Simulation summary

crystal; symmetry; case; functional; remark; result
hydroxylated wurtzite ZnO(0001), with 5.6 bridging OH per nm²; -; "surface O atom (bonded to H and Zn, and to Sn of the adsorbate; donating an H bond to O; 0.6 Å above the adsorbate-free surface's top heavy atom) beside the adsorbed product of the step O-H* + Sn(tBu)(NMe2)3 → O-Sn(tBu)(NMe2)2* + HNMe2, coverage 0.92 per nm²"; r2SCAN ΔSCF on r2SCAN+rVV10 geometries; "its lab check passed, but had no case like this; the slab has an unscreened polarization field; the product may have lower forms"; final-state term of ΔE_B(O 1s) relative to the substrate peak 0.84 eV
Cl-decorated V_O near the interface between the (100) face of orthorhombic Hf₀.₅Zr₀.₅O₂ and amorphous Al₂O₃; -; 0.7 Å into the amorphous Al2O3 from interface 1; r2SCAN meta-GGA; "one site in one model; a lower structure may be missing; not checked against measurements"; "ΔE_pass vs. Cl₂ molecules (exothermic < 0), E_F at midgap of o-Hf₀.₅Zr₀.₅O₂ -0.40 eV; passivation reaction energy (negative if exothermic) from HCl, releasing 1/2 H2 (Fermi level at mid-gap of orthorhombic Hf0.5Zr0.5O2) 0.57 eV"
wurtzite AlN; P63mc; Ga on Al's site next to interstitial N, in its lowest form at each charge; DD-r2SCAN; not checked against measurements; "lowest of the three principal elastic dipole components, charge +1, Fermi level pinned to the VBM (positive = lattice dilation) 11.7 eV; middle principal elastic dipole moment at charge +1, Fermi level at VBM (sign convention: positive expands the crystal) 15.7 eV; most positive principal value of the elastic dipole tensor for charge state +1, Fermi level pinned at the VBM (positive for an expansive defect) 26.1 eV"
Y- and H-doped o-HfO₂ (Pca2₁), Y on 3.12% of cation sites and H on 1.56% of anion sites; -; stress-free, one quasi-random Hf31YO63H cell, single domain, axis 1 the long one and 3 along the polarization as counted from fluorite; HSE06 hybrid DFT; not checked against measurements; "piezoelectric modulus e33 -1.25 C/m²; piezoelectric modulus e31 -1.77 C/m²; piezoelectric modulus e32 -1.37 C/m²; piezoelectric modulus e15 -0.29 C/m²; piezoelectric modulus e24 0.52 C/m²"